Computed values

a Si dangling bond (backed by two Ge and one Si) with B in place of the Si near the interface of HfO2/SiO2 on Si0.75Ge0.25(001) strained to Si (0.6 Å into the Si0.75Ge0.25 from interface 4, lower (001) face of Si0.75Ge0.25 against SiO2) was studied in r2SCAN (remark: one site in one model; not checked against measurements), where its passivation reaction energy (negative if exothermic) exchanging atoms with α-rhombohedral B and Si (Fermi level at mid-gap of Si0.75Ge0.25) equals 0.68 eV.